[HSE06, with r2SCAN's spin-orbit correction] orthorhombic AgZn2InS4 [#31], wavelength: 405, thickness: 500, diameter: 20, bias: 1.2, gap: HSE06, bands: semilocal: calculated band gap in the photodiode = 2.26 eV
[HSE06, with r2SCAN's spin-orbit correction] zinc-blende BSb, wavelength: 266, thickness: 1000, diameter: 30, bias: 2, gap: HSE06, bands: semilocal: calculated band gap in the photodiode = 1.13 eV
[HSE06, with r2SCAN's spin-orbit correction] La2Sn2O7 [Fd-3m], wavelength: 193, thickness: 1200, diameter: 40, bias: 3, gap: HSE06, bands: semilocal: calculated band gap in the photodiode = 4.39 eV
[HSE06, with r2SCAN's spin-orbit correction] monoclinic Si11As4 [#12]: calculated band gap in the photodiode = 0.92 eV
[HSE06, with r2SCAN's spin-orbit correction] MgGe2As2Se2 [R-3m], wavelength: 850, thickness: 1500, diameter: 30, bias: 3, gap: HSE06, bands: hse06: calculated band gap in the photodiode = 0.96 eV
[HSE06, with r2SCAN's spin-orbit correction] ilmenite-type TlSbO3, wavelength: 355, thickness: 2000, diameter: 80, bias: 5, gap: HSE06, bands: semilocal: calculated band gap in the photodiode = 3.27 eV
[HSE06, with r2SCAN's spin-orbit correction] tetragonal NaZn2InTe4 [#121], wavelength: 470, thickness: 400, diameter: 20, bias: 0.8, gap: HSE06, bands: semilocal: calculated band gap in the photodiode = 1.58 eV
[HSE06, with r2SCAN's spin-orbit correction] rhombohedral CsGeCl3 [R3m], wavelength: 430, thickness: 500, diameter: 20, bias: 1.2, gap: HSE06, bands: semilocal: calculated band gap in the photodiode = 2.34 eV
[HSE06, with r2SCAN's spin-orbit correction] normal spinel MgIn2S4, wavelength: 248, thickness: 2000, diameter: 50, bias: 3, gap: HSE06, bands: semilocal: calculated band gap in the photodiode = 2.73 eV
[HSE06, without spin-orbit coupling] triclinic Al32O47 [#1], wavelength: 193, thickness: 2000, diameter: 50, bias: 3, gap: HSE06, bands: semilocal: calculated band gap in the photodiode = 4.87 eV
[HSE06, with r2SCAN's spin-orbit correction] tetragonal PdSi3P4 [#121], wavelength: 630, thickness: 600, diameter: 10, bias: 0.5, gap: HSE06, bands: semilocal: calculated band gap in the photodiode = 0.90 eV
[HSE06, with r2SCAN's spin-orbit correction] LaGa3O6 [C2/c], wavelength: 213, thickness: 1200, diameter: 40, bias: 3, gap: HSE06, bands: semilocal, electron mobility: 122 (remark: with an input set by hand): calculated band gap in the photodiode = 4.63 eV
[HSE06, with r2SCAN's spin-orbit correction] monoclinic MgZnGe2As4 [#7]: calculated band gap in the photodiode = 1.21 eV
[HSE06, without spin-orbit coupling] Nd4Ga2O9 [P21/c] (remark: 4f levels left out): calculated band gap in the photodiode = 5.21 eV
[HSE06, with r2SCAN's spin-orbit correction] monoclinic HgCd3Ga4As4S4 [#6], wavelength: 530, thickness: 600, diameter: 10, bias: 0.5, gap: HSE06, bands: semilocal: calculated band gap in the photodiode = 1.36 eV
[HSE06, with r2SCAN's spin-orbit correction] Mg4HgZn3Te8 [P-4], wavelength: 355, thickness: 2000, diameter: 80, bias: 5, gap: HSE06, bands: semilocal: calculated band gap in the photodiode = 2.13 eV
[HSE06, with r2SCAN's spin-orbit correction] orthorhombic LaGaO3, wavelength: 193, thickness: 2000, diameter: 80, bias: 5, gap: HSE06, bands: semilocal: calculated band gap in the photodiode = 5.45 eV
[HSE06, without spin-orbit coupling] tetragonal Al2CS [#122], wavelength: 405, thickness: 400, diameter: 20, bias: 0.8, gap: HSE06, bands: semilocal: calculated band gap in the photodiode = 2.52 eV
[HSE06, with r2SCAN's spin-orbit correction] trigonal CaSiTeO6 [#149], wavelength: 193, thickness: 2000, diameter: 80, bias: 5, gap: HSE06, bands: semilocal: calculated band gap in the photodiode = 5.47 eV
[HSE06, with r2SCAN's spin-orbit correction] orthorhombic LiBaYSe3 [#63]: calculated band gap in the photodiode = 2.16 eV
[HSE06, with r2SCAN's spin-orbit correction] cubic BAs, wavelength: 266, thickness: 1000, diameter: 30, bias: 2, gap: HSE06, bands: semilocal: calculated band gap in the photodiode = 1.75 eV
[HSE06, with r2SCAN's spin-orbit correction] rhombohedral HfNbN3 [#148], wavelength: 355, thickness: 2000, diameter: 80, bias: 5, gap: HSE06, bands: semilocal: calculated band gap in the photodiode = 2.62 eV
[HSE06, with r2SCAN's spin-orbit correction and a shift set by hand] Ge8Se7S [P-1], wavelength: 670, thickness: 2500, diameter: 30, bias: 5, gap: HSE06, bands: semilocal, hole mobility: 60, shift: -0.2 (remark: with an input set by hand): calculated band gap in the photodiode = 1.19 eV
[HSE06, with r2SCAN's spin-orbit correction] PbSb2O6-type SrSb2O6 [#162], wavelength: 193, thickness: 2000, diameter: 80, bias: 5, gap: HSE06, bands: semilocal: calculated band gap in the photodiode = 4.83 eV